Relaxed structures from a DFT study of Hf on Al's site next to Mg on Al's site in Al2O3 (R-3c)

They can include metastable forms and reference structures, such as a clean host or a free molecule. Learned potentials proposed many of the starting structures, and made any amorphous part.

A periodic cell (Al74HfMgO114, charge +1, net moment 1 μB), relaxed in HSEsol:
190
Lattice="4.73 10.9236 -4.3021 7.0951 -9.5581 -4.3021 -11.8251 -1.3654 -4.3021" pbc="T T T"
O -0.721 -1.474 -11.824
O 1.642 0.114 -11.832
O -0.917 1.366 -11.831
Al -0.002 0.005 -10.992
Al 0.036 -2.712 -10.51
Al -2.367 1.366 -10.512
Al 2.365 1.364 -10.509
O -1.629 -5.323 -9.652
O -3.833 -4.139 -9.736
O 0.918 -4.092 -9.672
O -1.626 -2.833 -9.666
O 3.078 -2.838 -9.684
O -4.001 -1.271 -9.692
O 0.727 -1.243 -9.675
O 5.455 -1.248 -9.695
O -1.449 0.001 -9.68
O 3.283 -0.003 -9.689
O -4.006 1.248 -9.676
O 0.723 1.256 -9.678
O 5.456 1.254 -9.694
O -1.644 2.841 -9.685
O 3.087 2.842 -9.68
O -3.81 4.087 -9.677
O 0.92 4.094 -9.679
O -1.644 5.351 -9.682
Al 7.097 -1.358 -8.867
Al 4.731 2.728 -8.858
Al -4.76 -5.489 -8.812
Al 0.02 -5.461 -8.828
Al -2.366 -1.359 -8.845
Al 2.368 -1.363 -8.849
Al -4.735 2.729 -8.84
Al -0.007 2.733 -8.849
Al -2.362 6.821 -8.839
Al 2.358 -4.089 -8.364
Al -4.726 0 -8.366
Al -0.006 0.003 -8.364
Al 4.735 -0.009 -8.386
Al 9.468 0.016 -8.372
Al -2.374 4.095 -8.368
Al 2.368 4.1 -8.362
Al -4.734 8.192 -8.352
Al -4.727 -8.197 -8.34
Al -2.325 -4.121 -8.328
O -3.091 -2.647 -7.557
O 6.35 -2.601 -7.55
O 4.023 1.467 -7.568
O -0.919 -9.56 -7.53
O -3.086 -8.309 -7.524
O -5.458 -6.721 -7.512
O -0.724 -6.718 -7.528
O -3.284 -5.461 -7.527
O 1.449 -5.46 -7.523
O -5.449 -4.215 -7.542
O -0.707 -4.21 -7.514
O 3.987 -4.205 -7.522
O 1.636 -2.616 -7.527
O -5.614 -1.395 -7.539
O -0.923 -1.366 -7.529
O 3.813 -1.373 -7.544
O 8.55 -1.339 -7.526
O -3.092 -0.124 -7.534
O 1.642 -0.115 -7.534
O 6.374 -0.106 -7.544
O -5.439 1.483 -7.522
O -0.739 1.479 -7.536
O 8.74 1.483 -7.529
O -3.283 2.732 -7.528
O 1.439 2.735 -7.526
O 6.184 2.727 -7.532
O -5.456 3.983 -7.523
O -0.739 3.986 -7.548
O 4.011 3.992 -7.531
O 8.733 3.984 -7.526
O -7.801 5.588 -7.52
O -3.095 5.576 -7.535
O 1.643 5.573 -7.521
O -5.641 6.832 -7.516
O -0.92 6.827 -7.529
O -3.088 8.087 -7.539
Al 2.386 1.358 -6.757
Al -7.099 -6.833 -6.686
Al -2.362 -6.83 -6.685
Al 2.359 -6.827 -6.686
Al -4.716 -2.75 -6.693
Al -0.001 -2.728 -6.687
Al 4.721 -2.734 -6.7
Al 9.535 -2.616 -6.663
Al -2.377 1.361 -6.698
Al 7.106 1.365 -6.698
Al -4.729 5.459 -6.693
Al -0.012 5.457 -6.703
Al 4.726 5.485 -6.688
Al -2.359 9.561 -6.701
Al -7.043 1.425 -6.644
Al 7.081 -1.349 -6.268
Al 2.364 -9.55 -6.215
Al -4.731 -5.47 -6.197
Al 0.004 -5.461 -6.202
Al 4.7 -5.449 -6.211
Al -7.05 -1.372 -6.193
Al -2.373 -1.373 -6.223
Al 2.364 -1.388 -6.228
Al -4.712 2.74 -6.213
Al -0.036 2.744 -6.23
Al 4.761 2.728 -6.247
Al -9.456 2.762 -6.168
Al -2.382 6.837 -6.219
Al 7.101 6.809 -6.209
Al 2.37 6.854 -6.222
O 3.129 2.55 -5.475
O 3.086 -8.077 -5.374
O 0.916 -6.828 -5.377
O 5.632 -6.818 -5.367
O -1.643 -5.575 -5.38
O 3.078 -5.573 -5.37
O -8.729 -3.989 -5.375
O -4.003 -3.991 -5.379
O 0.725 -3.982 -5.374
O 5.446 -3.99 -5.373
O -6.169 -2.744 -5.379
O -1.454 -2.731 -5.39
O 3.283 -2.737 -5.375
O -8.733 -1.465 -5.405
O -4.005 -1.487 -5.385
O 0.717 -1.48 -5.38
O 5.475 -1.503 -5.393
O -6.357 0.117 -5.355
O -1.672 0.107 -5.387
O 3.138 0.055 -5.408
O 0.861 1.333 -5.416
O -8.546 1.357 -5.386
O -3.817 1.365 -5.378
O 5.664 1.352 -5.387
O -6.353 2.623 -5.357
O -1.662 2.616 -5.376
O -4.013 4.213 -5.376
O 0.6 4.237 -5.388
O 5.444 4.201 -5.368
O -1.498 5.484 -5.377
O 3.347 5.59 -5.388
O 0.728 6.714 -5.364
O 5.491 6.729 -5.366
O 3.09 8.329 -5.378
O 0.916 9.565 -5.384
O 7.809 -5.572 -5.33
Mg 2.378 4.141 -4.691
Al -0.076 -0.044 -4.562
Al 4.799 -0.044 -4.567
Al 4.718 -8.185 -4.532
Al -2.361 -4.097 -4.542
Al 2.359 -4.1 -4.534
Al -9.46 -0.004 -4.524
Al -4.719 -0.003 -4.537
Al -2.387 4.097 -4.541
Al 4.733 8.186 -4.541
Al 2.361 -6.826 -4.06
Al -4.73 -2.735 -4.063
Al 0.001 -2.737 -4.063
Al 4.722 -2.743 -4.066
Al -2.377 1.377 -4.064
Al -0.081 5.471 -4.101
Al 4.725 5.461 -4.064
Al -7.086 1.359 -4.039
Hf 2.357 1.407 -3.942
O 1.64 -5.355 -3.22
O -0.917 -4.084 -3.248
O 3.813 -4.099 -3.221
O 1.643 -2.858 -3.224
O -3.097 -2.844 -3.225
O -5.449 -1.255 -3.233
O -0.761 -1.264 -3.236
O 4.012 -1.243 -3.231
O 1.377 -0.139 -3.198
O -3.284 0.007 -3.229
O -5.45 1.255 -3.217
O -0.714 1.254 -3.231
O 4.17 1.267 -3.191
O -3.098 2.845 -3.222
O -0.955 4.116 -3.212
O 3.8 4.128 -3.17
O 1.532 3.002 -3.15
O 1.501 5.517 -3.015
Al -2.385 -1.364 -2.393
Al 2.382 -1.429 -2.354
Al -0.076 2.76 -2.34
Al -0.027 -0.027 -1.889
O 0.919 -1.373 -1.055
O -1.653 -0.1 -1.073
O 0.727 1.468 -1.089

A periodic cell (Al74HfMgO114), relaxed in HSEsol:
190
Lattice="4.73 10.9236 -4.3021 7.0951 -9.5581 -4.3021 -11.8251 -1.3654 -4.3021" pbc="T T T"
O -0.723 -1.473 -11.83
O 1.642 0.115 -11.833
O -0.917 1.368 -11.83
Al -0.002 0 -10.996
Al 0.003 -2.73 -10.515
Al -2.367 1.365 -10.513
Al 2.365 1.366 -10.514
O -1.637 -5.337 -9.662
O -3.813 -4.077 -9.652
O 0.917 -4.096 -9.675
O -1.636 -2.836 -9.678
O 3.079 -2.84 -9.685
O -4 -1.254 -9.685
O 0.723 -1.25 -9.682
O 5.456 -1.249 -9.687
O -1.448 0.001 -9.682
O 3.282 -0.003 -9.69
O -4.004 1.253 -9.677
O 0.723 1.254 -9.682
O 5.456 1.253 -9.691
O -1.644 2.84 -9.687
O 3.088 2.842 -9.684
O -3.808 4.088 -9.678
O 0.919 4.096 -9.681
O -1.645 5.351 -9.68
Al 2.365 -1.366 -8.855
Al -0.006 2.735 -8.852
Al 4.73 2.729 -8.857
Al -4.731 -5.452 -8.834
Al 0 -5.458 -8.836
Al -2.362 -1.366 -8.848
Al 7.099 -1.373 -8.847
Al -4.733 2.73 -8.838
Al -2.36 6.821 -8.834
Al -2.364 -4.098 -8.362
Al 2.359 -4.095 -8.366
Al -4.718 0.002 -8.365
Al -0.004 0.002 -8.37
Al 4.74 -0.012 -8.379
Al 9.464 0.002 -8.365
Al -2.371 4.098 -8.369
Al 2.367 4.102 -8.363
Al -4.736 8.192 -8.352
Al -4.728 -8.182 -8.343
O 4.023 1.466 -7.568
O -0.739 3.985 -7.554
O -0.919 -9.559 -7.531
O -3.087 -8.306 -7.524
O -5.459 -6.714 -7.514
O -0.725 -6.718 -7.527
O -3.284 -5.458 -7.518
O 1.445 -5.459 -7.524
O -5.46 -4.213 -7.521
O -0.724 -4.208 -7.525
O 3.989 -4.204 -7.521
O -3.078 -2.62 -7.525
O 1.636 -2.618 -7.531
O 6.371 -2.616 -7.533
O -5.609 -1.395 -7.537
O -0.915 -1.361 -7.531
O 3.816 -1.38 -7.547
O 8.545 -1.351 -7.526
O -3.086 -0.114 -7.532
O 1.645 -0.117 -7.541
O 6.373 -0.114 -7.532
O -5.427 1.48 -7.517
O -0.737 1.478 -7.54
O 8.739 1.479 -7.528
O -3.279 2.735 -7.527
O 1.44 2.73 -7.54
O 6.185 2.724 -7.533
O -5.453 3.983 -7.524
O 4.018 3.99 -7.542
O 8.732 3.984 -7.526
O -7.811 5.581 -7.521
O -3.096 5.577 -7.534
O 1.643 5.573 -7.526
O -5.644 6.832 -7.518
O -0.922 6.826 -7.528
O -3.09 8.087 -7.536
Al 2.385 1.362 -6.762
Al -7.095 -6.832 -6.688
Al -2.366 -6.823 -6.69
Al 2.359 -6.826 -6.689
Al -4.712 -2.749 -6.69
Al -0.007 -2.732 -6.697
Al 4.737 -2.735 -6.702
Al 9.462 -2.71 -6.686
Al -2.373 1.364 -6.696
Al 7.103 1.358 -6.695
Al -4.734 5.462 -6.693
Al -0.013 5.455 -6.683
Al 4.73 5.485 -6.692
Al -2.361 9.56 -6.697
Al -7.039 1.421 -6.642
Al 2.364 -9.555 -6.21
Al -4.733 -5.467 -6.208
Al 0 -5.46 -6.211
Al 4.706 -5.447 -6.211
Al -7.05 -1.374 -6.193
Al -2.375 -1.373 -6.224
Al 2.368 -1.391 -6.233
Al 7.11 -1.372 -6.224
Al -4.71 2.743 -6.209
Al -0.032 2.744 -6.234
Al 4.757 2.736 -6.243
Al -9.476 2.785 -6.233
Al -2.374 6.832 -6.212
Al 2.373 6.845 -6.22
Al 7.105 6.811 -6.21
O 3.117 2.573 -5.48
O 3.086 -8.08 -5.373
O 0.917 -6.827 -5.38
O 5.626 -6.821 -5.365
O -1.641 -5.574 -5.38
O 3.081 -5.574 -5.372
O -8.726 -3.986 -5.376
O -4.004 -3.988 -5.376
O 0.726 -3.983 -5.382
O 5.449 -3.987 -5.371
O -6.17 -2.74 -5.372
O -1.449 -2.728 -5.388
O 3.285 -2.738 -5.376
O -8.735 -1.464 -5.404
O -4.007 -1.481 -5.375
O 0.721 -1.48 -5.382
O 5.474 -1.503 -5.387
O -6.356 0.115 -5.352
O -1.67 0.106 -5.385
O 3.147 0.053 -5.421
O 0.862 1.325 -5.426
O -8.549 1.364 -5.392
O -3.816 1.366 -5.373
O 5.661 1.357 -5.384
O -1.66 2.614 -5.377
O -4.005 4.215 -5.374
O 0.599 4.219 -5.408
O 5.459 4.201 -5.377
O -1.483 5.488 -5.37
O 3.372 5.58 -5.419
O 0.729 6.719 -5.381
O 5.5 6.731 -5.368
O 3.091 8.325 -5.38
O 0.914 9.56 -5.378
O 7.803 -5.568 -5.336
O -6.347 2.623 -5.35
Al -0.071 -0.042 -4.56
Al 4.805 -0.046 -4.567
Mg 2.356 4.197 -4.633
Al 4.72 -8.191 -4.53
Al -2.36 -4.096 -4.542
Al 2.36 -4.1 -4.538
Al -9.462 0.007 -4.533
Al -4.721 -0.002 -4.531
Al -2.365 4.109 -4.54
Al 4.731 8.177 -4.536
Al 2.362 -6.828 -4.061
Al -4.729 -2.736 -4.059
Al 0.002 -2.735 -4.069
Al 4.728 -2.745 -4.064
Al -2.377 1.378 -4.063
Al 0.008 5.453 -4.057
Al 4.718 5.453 -4.064
Al -7.092 1.363 -4.045
Hf 2.374 1.412 -3.96
O -0.912 -4.082 -3.257
O 1.643 -5.354 -3.226
O 3.812 -4.1 -3.222
O 1.644 -2.856 -3.228
O -3.093 -2.843 -3.228
O -5.45 -1.256 -3.227
O -0.759 -1.265 -3.235
O 4.011 -1.244 -3.231
O 1.38 -0.13 -3.2
O -3.284 0.006 -3.224
O -0.722 1.249 -3.228
O -5.453 1.253 -3.215
O 4.178 1.256 -3.19
O -3.099 2.845 -3.221
O -0.952 4.109 -3.211
O 3.842 4.088 -3.182
O 1.606 5.42 -3.166
O 1.522 2.946 -3.138
Al -2.384 -1.368 -2.389
Al 2.38 -1.425 -2.356
Al -0.078 2.754 -2.334
Al -0.027 -0.027 -1.889
O 0.919 -1.376 -1.057
O -1.654 -0.105 -1.072
O 0.715 1.464 -1.076

A periodic cell (Al74HfMgO114, charge -1, net moment 1 μB), relaxed in HSEsol:
190
Lattice="4.73 10.9236 -4.3021 7.0951 -9.5581 -4.3021 -11.8251 -1.3654 -4.3021" pbc="T T T"
O -0.729 -1.479 -11.832
O 1.638 0.116 -11.842
O -0.916 1.366 -11.831
Al 0.003 -0.004 -10.992
Al 0.006 -2.734 -10.518
Al -2.358 1.366 -10.512
Al 2.365 1.365 -10.527
O -1.638 -5.339 -9.673
O -3.806 -4.091 -9.676
O 0.916 -4.104 -9.681
O -1.636 -2.842 -9.682
O 3.083 -2.845 -9.684
O -3.99 -1.255 -9.689
O 0.719 -1.265 -9.705
O 5.455 -1.25 -9.685
O -1.446 -0.004 -9.685
O 3.283 0.002 -9.686
O -3.99 1.256 -9.673
O 0.724 1.251 -9.686
O 5.465 1.255 -9.705
O -1.64 2.848 -9.684
O 3.086 2.842 -9.686
O -3.811 4.091 -9.677
O 0.91 4.105 -9.705
O -1.648 5.354 -9.681
Al -4.734 -5.451 -8.836
Al 0.003 -5.463 -8.837
Al -2.359 -1.365 -8.846
Al 2.353 -1.369 -8.842
Al 7.091 -1.361 -8.846
Al -4.725 2.726 -8.842
Al 0.003 2.742 -8.842
Al 4.738 2.722 -8.841
Al -2.368 6.824 -8.837
Al -4.728 -8.187 -8.353
Al -2.36 -4.1 -8.365
Al 2.364 -4.105 -8.364
Al -4.72 -0.002 -8.366
Al 0.004 -0.007 -8.36
Al 4.733 0.007 -8.36
Al 9.46 0.006 -8.365
Al -2.372 4.1 -8.364
Al 2.357 4.095 -8.36
Al -4.737 8.192 -8.353
O 3.825 -1.385 -7.551
O 1.607 -0.223 -7.561
O -0.748 1.475 -7.551
O 4.119 1.503 -7.561
O 1.368 2.816 -7.561
O 4.016 4.006 -7.551
O -0.92 -9.563 -7.54
O -3.085 -8.305 -7.54
O -5.459 -6.715 -7.523
O -0.724 -6.718 -7.529
O -3.281 -5.457 -7.53
O 1.447 -5.471 -7.529
O -5.456 -4.219 -7.525
O -0.722 -4.215 -7.53
O 4 -4.208 -7.526
O 1.642 -2.665 -7.525
O -3.08 -2.631 -7.53
O 6.374 -2.616 -7.531
O -5.582 -1.412 -7.54
O -0.928 -1.376 -7.534
O 8.547 -1.352 -7.529
O -3.088 -0.117 -7.531
O 6.384 -0.116 -7.534
O -5.426 1.488 -7.522
O 8.74 1.482 -7.53
O -3.28 2.735 -7.526
O 6.216 2.755 -7.525
O -5.447 3.988 -7.525
O -0.765 4.006 -7.525
O 8.744 3.988 -7.529
O -7.809 5.577 -7.525
O -3.097 5.578 -7.529
O 1.637 5.587 -7.534
O -5.646 6.822 -7.523
O -0.925 6.828 -7.53
O -3.091 8.082 -7.529
Al -7.093 -6.83 -6.688
Al -2.37 -6.829 -6.69
Al 2.361 -6.829 -6.688
Al -4.711 -2.754 -6.69
Al 0.003 -2.737 -6.696
Al 4.732 -2.73 -6.695
Al 9.47 -2.703 -6.69
Al -7.05 1.396 -6.664
Al -2.366 1.362 -6.695
Mg 2.364 1.365 -6.739
Al 7.098 1.371 -6.696
Al -4.73 5.465 -6.688
Al -0.008 5.461 -6.696
Al 4.727 5.463 -6.695
Al -2.364 9.562 -6.69
Al 2.364 -9.551 -6.216
Al -4.736 -5.466 -6.216
Al -0.003 -5.469 -6.21
Al 4.713 -5.45 -6.213
Al -7.056 -1.371 -6.205
Al -2.374 -1.38 -6.223
Al 2.368 -1.369 -6.232
Al 7.111 -1.366 -6.223
Al -4.712 2.738 -6.213
Al -0.005 2.73 -6.232
Al 4.731 2.735 -6.232
Al -9.475 2.767 -6.205
Al -2.37 6.833 -6.21
Al 2.357 6.841 -6.223
Al 7.092 6.807 -6.213
O 3.095 -8.078 -5.379
O 0.921 -6.831 -5.382
O 5.634 -6.815 -5.37
O -1.646 -5.574 -5.383
O 3.083 -5.574 -5.375
O -8.741 -4.003 -5.37
O -4.009 -3.991 -5.38
O 0.717 -4 -5.371
O 5.452 -3.989 -5.374
O -6.17 -2.74 -5.37
O -1.457 -2.745 -5.387
O 3.285 -2.748 -5.378
O -8.726 -1.496 -5.385
O -4.005 -1.486 -5.374
O 0.706 -1.506 -5.385
O 5.488 -1.509 -5.379
O 3.196 -0.011 -5.371
O -1.687 0.097 -5.379
O 0.757 1.334 -5.371
O -8.532 1.384 -5.385
O -3.816 1.369 -5.374
O 5.68 1.365 -5.385
O -6.354 2.624 -5.37
O -1.658 2.625 -5.378
O 3.141 2.773 -5.371
O -4.004 4.212 -5.375
O 0.707 4.237 -5.385
O 5.467 4.219 -5.378
O -1.458 5.475 -5.371
O 3.292 5.508 -5.379
O 0.716 6.73 -5.387
O 5.458 6.716 -5.374
O 3.08 8.307 -5.374
O 0.913 9.562 -5.38
O 7.807 -5.557 -5.347
O -6.352 0.113 -5.347
Al -9.46 0 -4.588
Al -0.074 -0.049 -4.555
Al 4.808 -0.039 -4.555
Al 2.359 4.183 -4.555
Al 4.729 -8.19 -4.535
Al -2.368 -4.102 -4.544
Al 2.358 -4.099 -4.54
Al -4.719 -0.003 -4.534
Al -2.364 4.103 -4.54
Al 4.722 8.184 -4.534
Al 2.372 -6.824 -4.062
Al -4.736 -2.734 -4.063
Al -0.007 -2.74 -4.064
Al 4.723 -2.742 -4.063
Al -7.092 1.36 -4.05
Al -2.372 1.376 -4.063
Al -0.005 5.472 -4.064
Al 4.742 5.461 -4.063
Hf 2.365 1.365 -3.975
O 1.643 -5.355 -3.224
O -0.922 -4.095 -3.229
O 3.812 -4.105 -3.223
O 1.637 -2.873 -3.22
O -3.103 -2.845 -3.227
O -5.451 -1.258 -3.228
O -0.797 -1.288 -3.238
O 4.021 -1.267 -3.202
O 1.318 -0.203 -3.208
O -3.291 0.007 -3.223
O -0.743 1.247 -3.202
O 4.246 1.243 -3.208
O -5.451 1.257 -3.221
O -3.096 2.847 -3.223
O 1.53 3.056 -3.208
O -0.942 4.115 -3.22
O 3.816 4.116 -3.202
O 1.648 5.429 -3.238
Al -2.395 -1.371 -2.388
Al 2.369 -1.42 -2.362
Al -0.05 2.754 -2.362
Al -0.025 -0.031 -1.903
O -1.653 -0.114 -1.068
O 0.702 1.477 -1.083
O 0.908 -1.384 -1.045
